## SrTa2O6 (C2/m), +1.2% shear strain between [100] and [010]
r2SCAN-L results
calculated direct gap Eg,dir: 4.264 eV
experiment: unstrained SrTa2O6 (orthorhombic, Pnma): band gap 4.4 eV

## GaAgSTe (Cc)
r²SCAN results
atomic volume: 26 Å³ per atom

## BaCrO3 (Pm-3m), on the lattice of BaMoO3
r2SCAN-L results
D(E) averaged from about 0.2 eV below to about 0.2 eV above EF: 0.814 states/eV per atom
near-EF spin polarization: 99.99 %
largest local spin magnetic moment μ_spin: 2.076 μ_B

## BaSF6 (C2)
WC results
remark: doubtful
hole eff. mass (directional harmonic avg.): 4.627 m₀

## Ga2Se2Te (I41md), uniaxial strain ∥ [001]: -2%
r²SCAN results
strain energy: 1.530 meV/atom
tension-positive uniaxial stress: -0.844 GPa

## FeAgNaBr4 (P2/m)
PBEsol+SOC results
net magnetization: 0.6 μB per atom

## YFI2 (P63/mmc), +3% biaxial strain in the (11-20) plane
rVV10 results
atomic volume: 30 Å³ per atom

## Zn2HgTe3 (Imm2)
Stillinger-Weber (force field) results
bulk modulus B: 48 GPa

## Mo5Ge2Si3 (P4/mmm)
r²SCAN results
D(E) averaged from about 0.2 eV below to about 0.2 eV above EF: 0.939 states/eV per atom

## Mg2STe (I-42d)
PBEsol results
energy per atom referenced to the R3m structure: -39.08 meV/atom

## Ca2Sr2Sb2S (I4/mmm), in the unit cell of Sr2Ca2Bi2S
r²SCAN results
remark: without LO-TO splitting
highest optical phonon frequency at Γ: 393 cm⁻¹

## InRu2Y3 (P4/mmm)
PET-OMat-S (machine-learned potential) results
formation energy per atom: -0.4 eV per atom

## LiNaKP (R3m)
PBEsol results
isotropic shear modulus μ (Hill approximation): 11.91 GPa
VRH-averaged elastic modulus E: 29.28 GPa
elastic constant C11: 52.64 GPa
elastic constant C12: 11.95 GPa
elastic constant C13: 5.94 GPa
elastic constant C33: 23.36 GPa

## wurtzite-stannite Cu2MnSiS4
r²SCAN results
atomic volume: 18 Å³ per atom

## Hf3SSe2Te3 (P3m1), biaxially strained by -1.5% in the (0001) plane
rVV10 results
remark: doubtful
strain energy: 4.080 meV/atom

## CdSr2O3 (Imm2), +2.4% biaxial strain in (001), no Poisson relaxation
PBEsol results
remark: doubtful: the cells may differ in a second way, such as a distortion that only some of them made, so their differences needn't come from the stated change
shortest center-to-vertex distance in the Cd coordination polyhedron: 2.388 Å
first-shell Cd bond distance (max.): 2.713 Å